DFT results

Calculations on TmCuW2O8 [P-1] (temperature: 1200) with PET-OMat corrected by r²SCAN yield a max(αa, αb, αc) − min(αa, αb, αc) for 300–1200 K (MD, DFT-corrected potential) of 14.9 ppm/K and an unsigned secant linear expansion coefficient α from 300 K to 1200 K of 7.0 ppm/K.